La5Cu2Bi in I4/mcm by DFT (PBEsol) => near-Fermi-level density of states (DOS, window half-width ≈ 0.4 eV) 1.274 states/eV per atom
Ni2HfGe2 (nickel hafnium germanide) in I4/mmm, neutral V(Ni), 25-atom cell by AM05 => near-Fermi-level density of states (DOS, window half-width ≈ 0.4 eV) 0.572 states/eV per atom
TiW2MoAl12 intermetallic in Pmm2, neutral V(Al) (site 7 of 8), 32-atom cell by SOGGA => near-Fermi-level density of states (DOS, window half-width ≈ 0.4 eV) 0.343 states/eV per atom
ZnCuAgY3Mg3 in P-6, neutral Cu(Mg), 27-atom cell by HSE06 hybrid DFT => near-Fermi-level density of states (DOS, window half-width ≈ 0.4 eV) 0.673 states/eV per atom
AgCu2 intermetallic in I4/mmm, neutral V(Ag), 27-atom cell by AM05 => near-Fermi-level density of states (DOS, window half-width ≈ 0.4 eV) 0.278 states/eV per atom
MoWSTe3 in Pm, I(Te) (site 3 of 6), 1 in 12 by r2SCAN meta-GGA => near-Fermi-level density of states (DOS, window half-width ≈ 0.4 eV) 0.305 states/eV per atom
CaZn6Ge2 in P4/mmm by N12 => near-Fermi-level density of states (DOS, window half-width ≈ 0.4 eV) 0.271 states/eV per atom
A15 SnTa3, substitutional vanadium on the Sn site, 1 in 8 by r²SCAN+rVV10+SOC => near-Fermi-level density of states (DOS, window half-width ≈ 0.4 eV) 0.892 states/eV per atom
spinel VMg2O4, Fe(V), 1 in 4 by DFT (PBEsol) => near-Fermi-level density of states (DOS, window half-width ≈ 0.4 eV) 0.346 states/eV per atom, spin polarization near the Fermi level 53.94 %, total magnetic moment per cell 6.997 μ_B, maximum site-projected spin moment 3.718 μ_B
HfZr3Ti4As4 (hafnium zirconium titanium arsenide) in Amm2 by r2SCAN meta-GGA => near-Fermi-level density of states (DOS, window half-width ≈ 0.4 eV) 0.546 states/eV per atom, modulus of rigidity (Hill average) 76.62 GPa, aggregate Young's modulus Y (VRH) 195.7 GPa, energy relative to the composition-weighted average of ZrTiAs and HfTiAs in their I4/mmm forms 0.708 meV atom⁻¹, Poisson's ratio (Voigt–Reuss–Hill average) 0.277, longitudinal wave speed cL in a polycrystal 5.785 km s⁻¹
SnGe2Si4 in P1, Sb substituting for Ge (site 3 of 4), 1 in 8 by r²SCAN+rVV10 => near-Fermi-level density of states (DOS, window half-width ≈ 0.4 eV) 0.199 states/eV per atom
Nb2CrPt9 intermetallic in P4/mmm by optPBE-vdW => near-Fermi-level density of states (DOS, window half-width ≈ 0.4 eV) 0.642 states/eV per atom, spin polarization near the Fermi level 34.38 %, maximum site-projected spin moment 3.346 μ_B
FeRu4CoAl6 intermetallic in Amm2 by HSEsol (remark: not the ground state) => near-Fermi-level density of states (DOS, window half-width ≈ 0.4 eV) 0.211 states/eV per atom, spin polarization near the Fermi level -22.85 %, maximum site-projected spin moment 3.181 μ_B
HgSbP in P3m1, S(Sb), 1 in 9 by DFT-LDA => near-Fermi-level density of states (DOS, window half-width ≈ 0.4 eV) 0.344 states/eV per atom
ordered Mg0.875Zn0.125 in P-6m2, neutral V(Zn), 48-atom cell by DFT (PBEsol) (remark: doubtful) => near-Fermi-level density of states (DOS, window half-width ≈ 0.4 eV) 0.341 states/eV per atom
ordered SnS1.75Te0.25 in Pm, In(Sn) (site 2 of 4), 25% In by MS1 (remark: doubtful: the average over energy may be far from the value at the Fermi level itself, and can even change the other way) => near-Fermi-level density of states (DOS, window half-width ≈ 0.4 eV) 0.221 states/eV per atom
KLa2MnO5 in Immm by DFT (PBEsol) => near-Fermi-level density of states (DOS, window half-width ≈ 0.4 eV) 0.191 states/eV per atom, spin polarization near the Fermi level 81.47 %, maximum site-projected spin moment 3.332 μ_B
TiWMoAl intermetallic in F-43m, neutral V(Al), 32-atom cell by r2SCAN meta-GGA => near-Fermi-level density of states (DOS, window half-width ≈ 0.4 eV) 0.652 states/eV per atom
ZrPt4Hg2Au2 in Imm2 by DFT (PBEsol) => near-Fermi-level density of states (DOS, window half-width ≈ 0.4 eV) 0.553 states/eV per atom
MoW3Ge2Si6 in C2/m, neutral V(Ge), 36-atom cell by DFT (PBEsol) => near-Fermi-level density of states (DOS, window half-width ≈ 0.4 eV) 0.303 states/eV per atom
TaRu5Al4 intermetallic in P4/mmm, Cu(Ru) (next to 4 Al, 6 Ru and 4 Ta), 1 in 20 by r²SCAN+rVV10 => near-Fermi-level density of states (DOS, window half-width ≈ 0.4 eV) 0.503 states/eV per atom
Ti10Ga6N in P-31m, Al substituting for Ga, 16.7% Al by r²SCAN+SOC => near-Fermi-level density of states (DOS, window half-width ≈ 0.4 eV) 0.859 states/eV per atom
Mn2FePt2Ni7 in Cmmm, neutral Pt vacancy, 24-atom cell by DFT (PBEsol) => near-Fermi-level density of states (DOS, window half-width ≈ 0.4 eV) 1.014 states/eV per atom, spin polarization near the Fermi level -2.82 %, total magnetic moment per cell 28.38 μ_B, maximum site-projected spin moment 3.401 μ_B
K3ScTa2O9 (potassium scandium tantalum oxide) in P-3m1, W(Ta), 1 in 6 by DFT (PBEsol) => near-Fermi-level density of states (DOS, window half-width ≈ 0.4 eV) 0.505 states/eV per atom
HfPtGa intermetallic in P-62c, Sn(Ga), 1 in 12 by DFT (PBEsol) => near-Fermi-level density of states (DOS, window half-width ≈ 0.4 eV) 0.332 states/eV per atom
MoBaSbO6 in P312, neutral Sb(i), 27-atom cell by SCAN => near-Fermi-level density of states (DOS, window half-width ≈ 0.4 eV) 0.166 states/eV per atom
HfPtSe3Te in P1 by MGGAC (remark: doubtful: the average over energy may be far from the value at the Fermi level itself, and can even change the other way) => near-Fermi-level density of states (DOS, window half-width ≈ 0.4 eV) 0.150 states/eV per atom
Zr4GaN3 (zirconium gallium nitride) in P6_3/mmc by r2SCAN meta-GGA => near-Fermi-level density of states (DOS, window half-width ≈ 0.4 eV) 0.260 states/eV per atom
Ba2CuGa7 intermetallic in P4mm, neutral V(Ba) (next to 4 Cu and 12 Ga), 30-atom cell by WC => near-Fermi-level density of states (DOS, window half-width ≈ 0.4 eV) 0.394 states/eV per atom
Mn3LiS4F2 in P-3m1 by r2SCAN meta-GGA => near-Fermi-level density of states (DOS, window half-width ≈ 0.4 eV) 0.274 states/eV per atom, spin polarization near the Fermi level 81.61 %, maximum site-projected spin moment 4.168 μ_B
SnTi4C2Se in P-6m2, Hf(Ti) (site 1 of 2), 1 in 16 by r2SCAN meta-GGA => near-Fermi-level density of states (DOS, window half-width ≈ 0.4 eV) 0.416 states/eV per atom
Ir3S8 (iridium sulfide) in R-3, Cl(S) (4-fold site), 1 in 24 by r²SCAN+SOC => near-Fermi-level density of states (DOS, window half-width ≈ 0.4 eV) 0.144 states/eV per atom